{"formula": "Ba2ZnO3", "sg": "C2/c", "xc": "GGA-PBE", "mean electron effective mass [electron masses]": 0.35}
{"formula": "PbSrTi2O6", "sg": "P4/mmm", "case": "at 5 GPa", "xc": "revPBE", "remark": "doubtful", "mean electron effective mass [electron masses]": 0.63}
{"formula": "YGa2Al2N5", "sg": "Cm", "xc": "GGA-PBE", "remark": "doubtful", "mean electron effective mass [electron masses]": 0.24}
{"formula": "Al5NP4", "sg": "Imm2", "xc": "SCAN", "mean electron effective mass [electron masses]": 0.45}
{"formula": "Sb2SSeI2", "sg": "#11", "case": "[001] axis strained by -2.4%, remaining dimensions unchanged", "xc": "PBE+D3(BJ)", "mean electron effective mass [electron masses]": 0.37}
{"formula": "molybdite (molybdic oxide)", "case": "shear strain of +1.8% between the [010] and [100] directions", "xc": "DFT-LDA", "mean electron effective mass [electron masses]": 0.71}
{"formula": "Cs2NaAlF6", "sg": "#225", "xc": "DFT-LDA", "mean electron effective mass [electron masses]": 0.44}
{"formula": "BaSnS2", "sg": "#14", "case": "+2% [010] uniaxial strain", "xc": "r2SCAN meta-GGA", "mean electron effective mass [electron masses]": 0.58}
{"formula": "TiHfC2", "sg": "#160", "xc": "rev-vdW-DF2", "mean electron effective mass [electron masses]": 0.53}
{"formula": "LaYAl2O6", "sg": "#155", "xc": "GGA-PBEsol", "mean electron effective mass [electron masses]": 1.29}
{"formula": "trigonal Se", "sg": "P3221", "xc": "PBE+D3(BJ)", "mean electron effective mass [electron masses]": 0.10}
{"formula": "InGaZnO4 (IGZO)", "sg": "#160", "observed": "InGaZnO4 (amorphous): electron mass = 0.34 m_e", "xc": "GGA-PBEsol", "mean electron effective mass [electron masses]": 0.19}
{"formula": "Ba2ZnN2", "sg": "#139", "xc": "DFT-LDA", "mean electron effective mass [electron masses]": 0.93}
{"formula": "Ga4PAs3", "sg": "#38", "case": "-3% (001) biaxial strain", "observed": "GaP0.25As0.75 (alloy, F-43m): electron mass = 0.15 m_e (5.7e+18 carriers per cm³, 300 K, n-type, reflectivity and Faraday rotation)", "xc": "GGA-PBEsol", "mean electron effective mass [electron masses]": 0.07}
{"formula": "SnSi6C7", "sg": "#160", "xc": "GFN1-xTB (tight binding)", "mean electron effective mass [electron masses]": 0.77}
{"formula": "Sn2SSe3", "sg": "#12", "xc": "PBEsol+D3", "remark": "doubtful", "mean electron effective mass [electron masses]": 0.27}